Simulation summary

PBEsol gives NiTa6Zn (Pm-3, #200) (remark: doubtful) a DOS near EF (about ±0.4 eV) of 1.062 states/eV per atom.

PBE+D3(BJ)+SOC gives Cu4Zn (I4/m, #87) a DOS near EF (about ±0.4 eV) of 0.295 states/eV per atom.

LDA predicts that N substituting for C (site 4 of 4) in Sn2Si3C4Ge (Cm) (1 in 12) has a DOS near EF (about ±0.4 eV) of 0.155 states/eV per atom.

r2SCAN+rVV10 gives Zr2NbCN2 (Imm2) a DOS near EF (about ±0.4 eV) of 0.317 states/eV per atom.

PBE gives a neutral vacant P site in CNb3P2 (R32, #155) (24-atom simulation cell) (remark: doubtful) a DOS near EF (about ±0.4 eV) of 0.577 states/eV per atom.

PBEsol predicts that an As substitutional on Si (next to 9 Si, 2 Ti and 3 Zr) in ordered Zr0.5Ti0.5Si2 (F222, #22) (As doping level: 4.17%) has a DOS near EF (about ±0.4 eV) of 0.329 states/eV per atom.

PBE gives a neutral Cu vacancy in Cu4TiP2As2 (P4/mmm) (36-atom cell) a DOS near EF (about ±0.4 eV) of 0.496 states/eV per atom.

LDA predicts that a neutral vacant Ge site (site 8 of 9) in ordered Sn0.25Ge0.75 (Cm, #8) (24-atom simulation cell) has a DOS near EF (about ±0.4 eV) of 0.219 states/eV per atom.